r²SCAN run on Cd3Be3S5Se (P3m1), +1% uniaxial strain along [0001] finished: mean electron effective mass = 0.27 m_e
EAM (force field) run on monoclinic Co₅Ni (P2/m), -0.75% equibiaxial strain in (001) finished: energy relative to the unstrained cell = 1.438 meV/atom, mean in-plane stress, positive in tension = -2.644 GPa